Calculated properties

With r²SCAN+rVV10, we obtain for the reaction O-H* + MoO2Br2 → O-MoO2Br* + HBr on amorphous TiO2 with 4.1 OH/nm² (supercell area of 1.46 nm²) (remark: one patch of a glass that a learned potential made) a Bader atomic charge of the H atom taking part in the reaction, at the transition state of 0.36 e, a Bader atomic charge of the Mo atom taking part in the reaction, at the transition state of 2.56 e and a Bader atomic charge of the Br atom taking part in the reaction, at the transition state of -0.39 e.